Calculations on a (010)-oriented surface of Cs2AgCl7 (space group I4/mmm) (11.3 Å thick layer) with HISS yield an E_vac − E_CBM of 5.87 eV.
Calculations on Au substituting for In in In2Si2O7 (space group C2/m) (1 in 6) with HSE yield an a-axis lattice constant of 6.748 angstrom, a b of 8.636 angstrom, a c lattice constant of 4.694 angstrom, a mean distance between the dopant and its 6 nearest neighbours of 2.243 angstrom and a ΔV/V (per-atom volumes) of 0.467 %.
With OFR2, we obtain for Nb2MoGe6 (space group C222) (remark: doubtful: it includes the strain energy of another functional's geometry) an E_f of -0.25 eV per atom.
Calculations on a (010)-oriented surface of Pd5Sn (space group Cmmm) (11.4 Å thick layer) with r²SCAN yield an average nearest-neighbour interatomic distance of 2.748 angstrom, a film thickness t from the outermost nuclear positions of 9.425 angstrom and a smallest interatomic separation of 2.728 angstrom.
Calculations on a (010)-oriented surface of Pd4Au3Sn2 (space group C2/m) (4.1 Å thick layer) with HISS yield a computed bandgap of 0.00 eV.
Calculations on Mg(Li) in LiCaSi2 (space group Pnma) (25% Mg-doped) with r²SCAN yield an electronic density of states near the Fermi level (within about 0.4 eV) of 0.234 states/eV per atom.
With r2SCAN+D3(BJ), we obtain for a 2D slab of ScAgP2Se6 (space group P-31c) (1-layer slab) an E_vac − E_VBM of 5.92 eV.
Calculations on W(Cu) in AuCu I (1/16 substitution) with rev-vdW-DF2 (remark: doubtful: it includes the strain energy of another functional's geometry) yield a ΔE_sub of 2.20 eV.
Calculations on Bi(Te) in a sheet of Te2As2Se (1/24 substitution) with r²SCAN (remark: doubtful: the cells may differ in a second way, such as a distortion that only some of them made, so their differences needn't come from the stated change) yield an a-axis lattice constant of 3.965 angstrom, a vertical height h between the lowest and highest atoms of 7.162 angstrom and a relative variation of the area per atom of 0.030 %.
Calculations on a 2D slab of Bi3SbS2Te4 (space group Pm) (1-layer slab) with PET-OMAD-S+D3(BJ) (machine-learned potential) yield an E_f of -0.14 eV per atom.
With GGA-PBEsol, we obtain for the (11-20) surface of MgHg3SeTe3 (space group R3m) (11.3 Å film) an E_vac − E_CBM of 4.49 eV.
Calculations on Zn2Si33C35 (space group P1) (pair arrangement: intermediate) with GGA-PBEsol (remark: doubtful) yield a cell spin magnetic moment of 0.242 Bohr magnetons, a largest atomic spin magnetic moment of 0.031 Bohr magnetons and a defect–defect interaction energy (negative if attractive) of -0.173 eV.
With HSE, we obtain for a neutral Pd vacancy (next to 6 Au, 3 In and 3 Pd) in Pd4Au3In2 (space group C2/m) (36-atom cell, from the pure elements) (remark: doubtful: it includes the strain energy of another functional's geometry) a formation energy E_f of 1.29 eV.
Calculations on a (11-20)-oriented surface of Nb4B2SnAs (space group P-6m2) (5.0 Å thick layer) with r²SCAN yield a work function Φ of 3.99 eV.
Calculations on Sn substituting for Ni (site 1 of 2) in MgNi2IrO6 (space group R3) (1 in 8) with GGA-PBEsol yield an electronic density of states near the Fermi level (within about 0.4 eV) of 0.507 states/eV per atom, a spin polarization near EF of 24.59 %, a cell spin magnetic moment of 4.006 Bohr magnetons and a largest atomic spin magnetic moment of 0.744 Bohr magnetons.
Calculations on a (101)-oriented surface of GdZnSn2 (space group P4/nmm) (11.9 Å thick layer) with HSE yield a magnetic moment per atom of 1.79 μB per atom.